Simulation summary

We ran harmonic transition-state theory on optB88-vdW//rev-vdW-DF2 on the reaction Al(CH3)3* + TiCl4* → Al(CH3)3Cl* + TiCl3* on Al-terminated γ-TiAl(110) (remark: the same calculation in rev-vdW-DF2 missed its lab check on barriers; only an estimate, as no saddle converged; further bonds break past the saddle) and found that its log10 k_fwd (s⁻¹ per site, unit coverages) at 200 °C is -2.5, its log10 k_fwd (s⁻¹ per site, unit coverages) at 300 °C is 0.0, its log10 k_fwd (s⁻¹ per site, unit coverages) at 400 °C is 1.7 and its log10 of the reverse rate constant in s⁻¹ at 300 °C, per site at unit coverages is 3.9.
When one magnesium atom incorporated on the rhodium sublattice of RhAl at 4.3 Å below the Al/Rh-terminated (110) face is calculated with RPBE on rescaled rev-vdW-DF2 geometries (remark: the same calculation in rev-vdW-DF2 missed its lab check on pure metals), the formation energy of substitutional Mg on the Rh site (referenced to the elemental solids) is 2.67 eV.
We ran HSE06 on r2SCAN geometries on a Zn atom (bonded to 4 O; to 5 O without the defect; 2.67 Å from the defect) at interstitial H (charge +1; as a hydroxyl; nearest metals Zn at 2.3 Å, In at 2.4 Å, Ga at 2.5 Å, Zn at 2.7 Å and In at 3.0 Å) in amorphous In-Ga-Zn oxide (In:Ga:Zn = 4:2:3) (remark: such values missed their lab check; a learned potential made the glass; includes a lasting rearrangement of the glass; the sign means little, as η is near 1) and found that its ⁶⁷Zn NQCC (C_Q) is -9.7 MHz.
When an O atom (bonded to 1 In and 3 Zn; 3.59 Å from the defect) at an O vacancy (charge +2; the missing O was bonded to 1 In and 3 Zn; nearest metals In at 2.0 Å, Zn at 2.4 Å, Zn at 2.4 Å, Zn at 2.5 Å and Zn at 3.1 Å) in a-In–Ga–Zn–O with cation ratio In:Ga:Zn = 1:1:4 is calculated with r²SCAN (remark: not checked against measurements; a learned potential made the glass; without the cell's charged background, about 0.2 eV higher per unit of positive charge; with the core hole its sign may differ), the O 1s binding energy shift in the initial-state approximation, relative to the O mean in the pristine film is -0.29 eV and the initial-state chemical shift of the O 1s XPS binding energy from the same atom's defect-free value is 0.11 eV.
We ran r2SCAN+rVV10//rev-vdW-DF2 on the reaction (Cp)* → cyclo[CCHCHCHCH]* + H* on W(110) (remark: not checked against measurements) and found that its ΔE_rxn (species adsorbed separately) is -0.45 eV.
When the gas-phase reaction SiCl3(CH2CH2CH3) + cyclo[OSiH2OSiH2OSiH2OSiH2] → SiCl2(CH2CH2CH3)(OSiH2OSiH2OSiH2OSiH2Cl) (second reactant: a molecular model of a siloxane ring of four Si; surface modeled: silica) is calculated with PBE0-D3(BJ)//ωB97X-D3(BJ) (remark: not checked against measurements), the molar reaction enthalpy ΔrH at T = 298 K is -33.3 kJ mol⁻¹.
We ran rev-vdW-DF2 on the elementary step TaBr₂(ads) + H(ads) → TaBr(ads) + HBr(ads) on the Al-terminated (110) surface of Al₃Ta (remark: this method puts whole depositions too far uphill) and found that its ΔE_rxn (species adsorbed separately) is 1.80 eV.
We ran PBEsol on HSE06 geometries on the vacancy–carbon complex (VO–CO) in HfO₂ (space group Pca2₁) (charge -1, spin 1/2, on the O site with 3 Hf at a mean 2.10 Å and the O site with 4 Hf at a mean 2.18 Å, about C1 symmetry, nucleus: O with 4 Hf at 2.13 to 2.27 Å, 2.15 Å from the atom with the most spin) (remark: this charge is never the stable one; the electron may be partly the host's own) and found that its isotropic ¹⁷O HFCC is -16.2 MHz, its oxygen-17 anisotropic hyperfine constant b, defined by A∥ = a + 2b is -2.03 MHz, its oxygen-17 quadrupole coupling constant (QCC) is -1.12 MHz and its Voronoi spin population of the atom is 0.016 electrons.
When the gas-phase oxidative addition Mo(CO)5 + CH4 → MoH(CH3)(CO)5 is calculated with PW6B95-D3(BJ)//ωB97X-D3(BJ) (remark: the same calculation in ωB97M-V missed its lab check on transition metals' reaction enthalpies), the molar reaction enthalpy ΔrH at T = 298 K is 96.8 kJ mol⁻¹.
We ran transition-state theory on rev-vdW-DF2//r2SCAN+rVV10 on the reaction [C4H7O2]* + MoCl5 → Cl* + [C4H7O2]MoCl4 at a full inhibitor layer of butanoic acid (bound by nPrCOOH + OH* → C4H7O2* + H2O; 3.4 per nm²), less one molecule per cell, on amorphous SiO₂ with 4.1 OH per 100 Å² of surface (lateral cell area 1.45 nm², under 10 Pa of gas) (remark: not checked against measurements; one patch of a glass that a learned potential made; the slab has a lower form; with estimated vibrations) and found that its log10[k(400 °C)/s⁻¹] for the adsorbed precursor state reacting is -1.0.
When a C atom (bonded to 3 H and Ga) of intact adsorbed GaMe3 on bare C54-TiSi2(001) (coverage 0.64 per nm²) is calculated with PBEsol ΔSCF on r2SCAN+rVV10 geometries (remark: not checked against measurements; the thin slab distorts; the surface is metastable, as it has a lower form; at best metastable, as a reacted form is lower), the work-function-corrected C 1s BE shift (adsorbate-free surface Φ added) relative to C coordinated to 3 H and one Ga in trimethylgallium (TMG) vapor is -2.22 eV.
We ran r²SCAN on an O atom (bonded to 2 In and 1 Zn; to 3 In and 1 Zn without the defect; 2.55 Å from the defect) at an O vacancy holding one H (charge +1; as H on metal; the missing O was bonded to 1 In, 1 Ga and 2 Zn; nearest metals Ga at 1.7 Å, In at 2.2 Å, Zn at 2.9 Å, Zn at 3.0 Å and Zn at 3.0 Å) in a-In–Ga–Zn–O with cation ratio In:Ga:Zn = 3:1:2 (remark: such values missed their lab check; a learned potential made the glass; includes a lasting rearrangement of the glass; the sign means little, as η is near 1) and found that its nuclear quadrupole coupling constant C_Q of ¹⁷O is 4.58 MHz and its quadrupolar asymmetry is 0.93.